DFT results

| Compound | Symmetry | Functional | Enthalpy of formation [eV per atom] |
|---|---|---|---|
| tetragonal K4CdV5O15Cl | P4, No. 75 | DFT (r2SCAN) | -2.4 |
| Mg2TeI2 | R-3m | r2SCAN+rVV10 | -1.1 |
| Eu4Cd2TlPb | P4/mmm | DFT (r2SCAN) | -0.5 |
| triclinic C14H28N2O4 | P-1, No. 2 | r2SCAN+rVV10 | -0.3 |
| Co3Ni2Ir3 | C2/m | DFT (r2SCAN) | 0.1 |
| cubic Zr6OsCl15 | Im-3m, No. 229 | r2SCAN+rVV10 | -2.0 |
| monoclinic C19H12INO | P21, No. 4 | r2SCAN+rVV10 | 0.0 |
| tetragonal Ti2V2Pd | I4/mmm, No. 139 | DFT (r2SCAN) | -0.3 |
| NaIrCl4 | C2/m | r2SCAN+rVV10 | -1.2 |
| ScZrFe2Si2C | Cm | DFT (r2SCAN) | -0.6 |
| monoclinic C13H13N3O2 | P21, No. 4 | r2SCAN+rVV10 | -0.1 |
| orthorhombic Pt3Cu2Au | Fddd, No. 70 | DFT (r2SCAN) | -0.1 |